When the C(111) surface (Fd-3m) (4.1 Å film, hydrogen-capped) is calculated with PBEsol+D3(BJ), the valence band maximum below the vacuum level is 3.99 eV.